Calculated properties

Compound	Symmetry	Method	Result
CdZn2S2Se	R3m	PBEsol	volume per atom 22.0 Å³ per atom
orthorhombic W4N3	Cmmm	r²SCAN	near-Fermi-level density of states (DOS, window half-width ≈ 0.2 eV) 0.343 states/eV per atom